First-principles data

According to DFT (r2SCAN), InNiPdTi [#216] has a density of electronic states g(E) within roughly 0.2 eV on either side of the Fermi level of 0.818 states/eV per atom and an average vF of 3.228 10⁵ m/s.
According to DFT-PBEsol, Y2C electride [#166] (ε_biax = +1.6% in the (0001) plane, all other strains zero) (remark: without LO-TO splitting) has a highest phonon wavenumber at q = 0 (without LO–TO splitting) of 375 cm^-1.